Formula	Space group	Case	Theory	Remark	Result
gaseous RhCp2	-	name: bis(cyclopentadienyl)rhodium	binary-encounter-Bethe (BEB) theory on Hartree-Fock orbitals with an ωB97M-V threshold	not checked against measurements; Hartree-Fock's electronic state may differ from DFT's	total electron-impact ionization cross section at 50 eV 26.0 Å²; total electron-impact ionization cross section at 70 eV 27.5 Å²; total electron-impact ionization cross section at 100 eV 26.8 Å²; total electron-impact ionization cross section at 200 eV 21.4 Å²; total electron-impact ionization cross section at 500 eV 12.6 Å²; total electron-impact ionization cross section at 1000 eV 7.69 Å²
Pt/a-Al₂O₃/Pt junction with (111)-oriented electrodes	-	model's 5 Al atoms bonded to six O in the amorphous Al2O3 in a stack	PBEsol on r²SCAN geometries	atoms' shifts narrowly missed their lab check; one small model of the interface; the shift's zero is unsure by a few tenths of an eV; the frozen core made Al's shifts 12% off in test molecules	average initial-state Al 2p core-level shift relative to the mean line in amorphous Al₂O₃ 3 to 5.5 Å from the metal 0.27 eV; min. initial-state Al 2p BE shift vs. the mean BE in a-Al₂O₃, 3–5.5 Å from the metal -0.33 eV; highest aluminum 2p core-level binding-energy shift (initial state) from the average over the amorphous Al₂O₃ region 3 to 5.5 Å from the metal 0.86 eV
HfZrO₄ (HZO)	Pc, monoclinic	(V_O–Hᵢ) defect complex, polar orthorhombic phase, Hf and Zr in alternate (001) planes, charge -1, at a 4-fold site of O, C1 symmetry, atom: the defect's H, with 1 Hf, 2 Zr and 3 O as neighbours	r²SCAN	-	highest single-atom vibrational wavenumber with all other atoms frozen 1589 cm⁻¹; single-atom vibrational frequency along the axis of intermediate stiffness with all other atoms frozen 1111 cm⁻¹; single-atom vibrational frequency in the softest direction with all other atoms frozen 559 cm⁻¹
gaseous WHCl4	-	name: tetrachlorohydridotungsten	binary-encounter-Bethe (BEB) theory on Hartree-Fock orbitals with an ωB97M-V threshold	not checked against measurements; Hartree-Fock's electronic state may differ from DFT's	electron-impact ionisation rate coefficient for Maxwellian electrons at kT = 2 eV 2.8e-16 m³/s; electron-impact ionisation rate coefficient for Maxwellian electrons at kT = 3 eV 2.6e-15 m³/s; electron-impact ionisation rate coefficient for Maxwellian electrons at kT = 5 eV 1.9e-14 m³/s; electron-impact ionisation rate coefficient for Maxwellian electrons at kT = 10 eV 1.1e-13 m³/s
NH₃ adsorbed on NH-precovered Mo(110) with 7.1 NH per nm²	-	A = 1.12 nm²	rev-vdW-DF2	this method missed its lab check on clean surfaces; the layer rearranges into a lower form than its reference; the search may have missed a lower arrangement of the layer	adsorbate binding energy (negative = attractive) -0.72 eV; shift in adsorption energy vs. the clean surface (positive if weaker) 0.40 eV
Cu substituting for Co at the coincidence interface of Si-terminated CoSi2(111) with N-terminated WC-type TaN(0001)	-	substituting on the most open Co site, one solute atom per 0.86 nm², matched at 7:12 surface cells, rotated by 10.9°, TaN strained by -2.2% and -2.2%	r²SCAN	not checked against measurements; an idealized interface, with no sites tried inside the TaN; a lower structure may exist; the clean interface may be only metastable	ΔE_seg from a substitutional site in bulk CoSi₂ (negative = attractive) -0.01 eV
HfO₂ (hafnia)	Pca2₁, orthorhombic	C_Hf center	r²SCAN with HSE06 band edges	a further charge may be stable	minimum stable charge q_min -4 e
a-In–Ga–Zn–O with cation ratio In:Ga:Zn = 3:2:1	-	Ga atom (neighbours O at 1.77, 1.85, 1.87 and 1.89 Å; nearest metal Zn at 2.78 Å; 3.78 Å from the defect) at interstitial H (charge +1; as a hydroxyl; nearest metals In at 2.4 Å, In at 2.6 Å, Ga at 2.6 Å, Ga at 2.6 Å and Zn at 2.7 Å)	r²SCAN	such values missed their lab check; a learned potential made the glass	NQCC C_Q for Ga-71 -28.8 MHz; EFG asymmetry parameter η 0.22
a-In–Ga–Zn–O with cation ratio In:Ga:Zn = 2:1:1	-	O atom (bonded to 2 In and 1 Zn at 1.85 to 2.16 Å), pristine, quenched model 7	LAK on r²SCAN geometries	such values missed their lab check; a learned potential made the glass	oxygen-17 quadrupolar coupling C_Q 3.98 MHz
α-cristobalite SiO2(101) with 4.9 Si-H per nm²	-	etch step (*O)3SiH + HF(g) + NH3(g) → (*O)3SiF + H2(g) + NH3(g) (HF replacing H, with NH3 as the proton's relay), in-plane cell area of 1.63 nm²	HSE06-D3(BJ)//r²SCAN+rVV10	-	calculated energy gap Eg of the thin slab with its surface states prior to the reaction 8.44 eV; slab HOMO energy vs. vacuum before the reaction step -8.95 eV; lowest unoccupied level of the slab relative to the vacuum level before reaction -0.51 eV; calculated electronic gap of the thin product slab (surface states included, no gas-phase products present) 8.49 eV; E_HOMO − E_vac of the slab (after the step, any gaseous product desorbed) -9.13 eV; slab LUMO energy vs. vacuum after reaction, with any gas-phase product removed -0.63 eV
pre-reactive complex for the silylation reaction AlF₃ + SiHCl₃ → Al(SiCl₃)F₂ + HF in the gas phase	-	singlet state	r²SCAN-D4//ωB97X-D3(BJ)	not checked against measurements	ΔH_298 with respect to the isolated reactants -52.0 kJ mol⁻¹
wurtzite AlN	P63mc	La on Al's site next to a vacancy of Al, in the lowest form on its migration path	PBEsol	not checked against measurements	relaxation volume at charge -3, Fermi level at the top of the valence band 18.4 Å3; Ω_rel for q = -3 with EF at the conduction-band minimum -1.4 Å3
interstitial O in amorphous InGaZnO4	-	charge -2, as an oxide ion, with O bonded to Ga at 1.86 Å, Ga at 1.92 Å, Zn at 1.94 Å	r²SCAN	a learned potential made the glass	highest harmonic vibrational frequency of the defect atoms (host fixed) 661 cm⁻¹; Bader charge of that O -1.34 e
clean (111) surface of rhodium	-	O atom (bonded to N) of intact adsorbed N2O, 1.01 nm⁻² coverage	r²SCAN+rVV10	at best metastable, as a reacted form is lower	length of the O–N bond 1.20 Å; height z (z = 0 at the top heavy atom of the adsorbate-free surface) 3.0 Å
MoN	Pnma	W migration by the vacancy mechanism, on Mo's site, paired with a vacancy of Mo, axes b < c < a	RPBE on r²SCAN geometries	not checked against measurements; the perfect host can distort, which makes this less sure; activation energies built on it missed their lab check	Em along [100] 2.72 eV; Em (3D), upper bound 2.91 eV; energy of the highest solute–vacancy exchange transition state above the lowest-energy solute–vacancy pair 2.37 eV
GaN(0001) with a mixed termination of 75% Ga–NH₂ and 25% Ga–NH₃, after F replaces 5.7 × 10¹⁴ NH₂ per cm²	-	reaction NH2(surface) + HF(g) → F(surface) + NH3(g), cell area 1.05 nm²	HSE06//r²SCAN+rVV10	not checked against measurements; the polar slab has an unscreened field	mean energy change of the reaction on going from zero to this coverage -1.08 eV; mean energy of reaction for raising the coverage from 2.9 per nm² to this value -0.95 eV
gaseous ZrCpBr2	-	name: dibromo(cyclopentadienyl)zirconium	ωB97M-V without VV10//ωB97X-D3(BJ)	not checked against measurements	mean electronic polarisability at zero frequency 20.1 Å3
an α-In2Se3-type monolayer of Ga2S3 in its polar form	-	the polar form is taken with its fourfold metal below and sixfold above, doped by two symmetric gates, carriers at 300 K, atoms held fixed, steps are vacuum above minus below, each extrapolated to the plane midway between the outermost atoms	PBEsol with spin-orbit coupling	not checked against measurements	ΔV at nh = 10×10¹³ cm⁻² -1223.6 mV; ΔV at nh = 3×10¹³ cm⁻² -1404.0 mV; ΔV at nh = 1×10¹³ cm⁻² -1453.4 mV; electrostatic potential step without doping -1477.7 mV; electrostatic potential difference across the stack at an electron concentration of 1×10¹³ cm⁻² -1471.8 mV; electrostatic potential difference across the stack at an electron concentration of 3×10¹³ cm⁻² -1461.8 mV
the gas-phase dissociative ionization e⁻ + InMe2(NHtBu) → InMe(NHtBu) + CH3⁺ + 2 e⁻	-	-	ωB97M-V//ωB97X-D3(BJ)	not checked against measurements	thermochemical reaction threshold ΔE(0 K) 12.51 eV
Ru(0001), with a full layer of H in fcc hollows	-	N atom (bonded to 3 Ru of the surface) of adsorbed atomic N, coverage 0.99 per nm²	r²SCAN ΔSCF on r²SCAN+rVV10 geometries	not checked against measurements; at best metastable, as a reacted form is lower; a bond of the surface opens	XPS chemical shift of N 1s vs. N bonded to 3 H in NH₃(g) (adsorbate-free surface work function added) -4.04 eV; initial-state N 1s binding energy shift (vs. N bound to 3 H in gaseous NH₃, work function of the adsorbate-free surface added) 2.00 eV; core-hole screening part of ΔEB(N 1s) relative to N coordinated by 3 H in NH₃(g), with the adsorbate-free work function Φ added -6.04 eV
gas-phase reaction Co(CH2CHCH2)(CO)3 → Co(CH2CHCH2)(CO)2 + CO	-	-	a collision-limit estimate on r²SCAN-D4//PBE0-D3(BJ) with Lindemann falloff	not checked against measurements	common logarithm of an upper bound to k in s⁻¹ at 300 °C, N₂ bath gas at 100 Pa 4.9
a-In–Ga–Zn–O with cation ratio In:Ga:Zn = 4:2:3	-	O atom (bonded to 2 In and 1 Zn; 3.15 Å from the defect) at an O vacancy holding two H (charge 0; as two H on metals; the missing O was bonded to 4 In; nearest metals In at 2.1 Å, In at 2.2 Å, In at 2.6 Å, In at 2.6 Å and In at 3.3 Å)	r²SCAN	not checked against measurements; a learned potential made the glass; with the core hole its sign may differ	initial-state contribution to the O 1s binding energy shift from the average over O atoms in the defect-free film -0.46 eV; ΔEB(O 1s, initial state) with respect to the same site in the defect-free cell 0.04 eV
H-terminated Si(001)-(2×1) with one Sn atom in the nearest equivalent surface site not bonded to the reaction site	-	reaction H* + H* → H2(g) (recombinative desorption) at neighbouring atoms of two dimers in one row (Si-H and Si-H), surface supercell of 2.36 nm²	transition-state theory on r²SCAN+rVV10	this method missed its lab check on barriers	log10 of the rate coefficient for crossing the barrier, in s⁻¹, at 400 °C -3.0; log10 of the rate coefficient for crossing the barrier, in s⁻¹, at 600 °C 1.0; log10 of the rate coefficient for crossing the barrier, in s⁻¹, at 800 °C 3.4; log10 of the rate coefficient for crossing the barrier, in s⁻¹, at 1000 °C 5.2
3C-SiC	F-43m	O on C's site next to a vacancy of Si, 3C polytype, charge +1, spin 3/2, about C3v symmetry, nucleus: O with 3 Si at 1.84 to 1.85 Å, part of the defect, 3.5 Å from the atom with the most spin	PBEsol on HSE06 geometries	a state with opposed spins is lower; not HSE06's ground state	isotropic ¹⁷O HFCC -1.34 MHz; anisotropic part b of the ¹⁷O hyperfine interaction (A∥ = a_iso + 2b) -0.92 MHz; ¹⁷O quadrupole coupling constant 6.16 MHz; spin density integrated over the atom's Voronoi cell 0.028 electrons